At the optB88-vdW//r²SCAN+rVV10 level, the reaction O-[C6H11]* + MoCl5 → O-MoCl4* + [C6H11]Cl at a full inhibitor layer of 3-hexyne (bound by hexyne + H* → C6H11*; 2.7 per nm²) on amorphous TiO2 with 4.1 OH/nm² (1.46 nm² surface unit cell) (remark: not checked against measurements; one patch of a glass that a learned potential made) shows a reaction energy (from the separated reactants to the adsorbed products) of -1.64 eV.
At the RPBE//r²SCAN+rVV10 level, the etch step (*O)SiF3 + ClF3(g) → *OClF2 + SiF4(g) (ClF3 breaking the last Si-O back bond; once the site has reacted with 1 HF) on a-SiO2 (4.1 F/nm²) (four-coordinate Si site, Si-F = 1.56/1.57/1.57 Å and Si-O = 1.61 Å in the initial state, 1.61 Å bond dissociates, 1.45 nm² periodic cell) (remark: not checked against measurements; one patch of a glass that a learned potential made; one site of one small amorphous model; other bonds change too; the surface is metastable, as it has a lower form) shows a reaction energy (from the separated reactants to the separated products) of -0.11 eV and a reaction energy (from the separated reactants to the adsorbed products, before desorption) of 0.11 eV.
According to RPBE//rev-vdW-DF2, splitting of chemisorbed Al(C2H5)I into adsorbed Al(C2H5) and an iodine adatom on Al-terminated Al3Ti(110) (remark: this method puts whole depositions too far uphill) has a reaction energy (each species adsorbed separately) of 0.05 eV.
According to RPBE//rev-vdW-DF2, the reaction Mo(C6H6)* + O* → Mo* + cyclo[CH(O)CHCHCHCHCH]* on Mo(321) (remark: this method puts whole depositions too far uphill) has a reaction energy (each species adsorbed separately) of 1.55 eV.